Simulation summary

| formula | symmetry | theory | remark | K/G | longitudinal sound velocity v_L [km s⁻¹] | transverse sound velocity [km s⁻¹] | mean sound speed [km s⁻¹] | Debye characteristic temperature [K] | κ_ph,min [W m⁻¹ K⁻¹] |
|---|---|---|---|---|---|---|---|---|---|
| CrFeNi6 | P4/mmm | DFT-r2SCAN | metallic, and in good metals electrons carry most of the heat | 1.95 | 6.14 | 3.39 | 3.78 | 506 | 1.5 |
| AuScAs2O7 | C2 | DFT-r2SCAN | - | 2.29 | 5.06 | 2.66 | 2.97 | 374 | 1.0 |
| SrAuTeO6 | C2 | DFT-r2SCAN | - | 2.29 | 4.82 | 2.53 | 2.83 | 344 | 0.92 |
| WFe2B | Cmcm | DFT-r2SCAN | metallic, and in good metals electrons carry most of the heat | 1.64 | 6.27 | 3.64 | 4.04 | 546 | 1.6 |
| K3GeSe3 | C2/m | r²SCAN+rVV10 | - | 1.70 | 3.41 | 1.96 | 2.18 | 207 | 0.42 |
| ScMo2O7F | P2/c | DFT-r2SCAN | - | 2.17 | 6.61 | 3.53 | 3.94 | 499 | 1.4 |
| Y2MgAu4In | P4/mmm | DFT-r2SCAN | metallic, and in good metals electrons carry most of the heat | 4.56 | 3.36 | 1.38 | 1.56 | 169 | 0.45 |
| MgTe2 (magnesium ditelluride) | Pnnm | r²SCAN+rVV10 | - | 2.10 | 3.67 | 1.98 | 2.21 | 212 | 0.44 |
| V2Se9 | C2/c | r²SCAN+rVV10 | - | 2.49 | 2.46 | 1.26 | 1.41 | 144 | 0.33 |
| La4ScTe5 | R-3m | r²SCAN+rVV10 | metallic, and in good metals electrons carry most of the heat | 2.45 | 3.85 | 1.98 | 2.22 | 208 | 0.43 |
| HfRhPdGa | I-4m2 | DFT-r2SCAN | metallic, and in good metals electrons carry most of the heat | 3.55 | 4.61 | 2.09 | 2.35 | 281 | 0.78 |
| Gd3Mn2C6 | P63/m | DFT-r2SCAN | metallic, and in good metals electrons carry most of the heat | 2.09 | 5.38 | 2.91 | 3.25 | 409 | 1.1 |
| YRhBN | P4/nmm | DFT-r2SCAN | metallic, and in good metals electrons carry most of the heat | 2.22 | 6.74 | 3.57 | 3.99 | 510 | 1.4 |
| YTaCo2Sb2 | Pmn21 | DFT-r2SCAN | - | 1.68 | 4.97 | 2.86 | 3.18 | 355 | 0.84 |
| C15H14N2O | P-1 | r²SCAN+rVV10 | - | 2.40 | 3.86 | 2.00 | 2.23 | 321 | 1.0 |
| LaSbF8 | P21/m | DFT-r2SCAN | - | 2.30 | 3.37 | 1.77 | 1.98 | 237 | 0.62 |
| Lu3Ge4 | Cmcm | DFT-r2SCAN | metallic, and in good metals electrons carry most of the heat | 1.49 | 4.17 | 2.48 | 2.74 | 298 | 0.67 |
| CaAu8Zn4 | I4/mmm | DFT-r2SCAN | metallic, and in good metals electrons carry most of the heat | 4.96 | 3.24 | 1.29 | 1.46 | 168 | 0.48 |
| Cu2Fe3V(PO4)6 | P1 | r²SCAN+U | - | 2.68 | 7.30 | 3.64 | 4.09 | 533 | 1.6 |
| Sr2Sn(OH)8 | P21/c | r²SCAN+rVV10 | - | 2.87 | 4.76 | 2.32 | 2.61 | 360 | 1.1 |
| Sr2V3O8 | C2/m | r²SCAN+U | - | 2.63 | 6.32 | 3.18 | 3.56 | 450 | 1.3 |
| CrCoIrAl | F-43m | DFT-r2SCAN | metallic, and in good metals electrons carry most of the heat | 2.23 | 5.80 | 3.07 | 3.43 | 438 | 1.2 |
| LaPt2Sn | P63/mmc | DFT-r2SCAN | metallic, and in good metals electrons carry most of the heat | 2.76 | 3.60 | 1.78 | 2.00 | 211 | 0.50 |
| VW8Mo4 | R-3m | DFT-r2SCAN | metallic, and in good metals electrons carry most of the heat | 2.08 | 5.58 | 3.02 | 3.37 | 402 | 1.0 |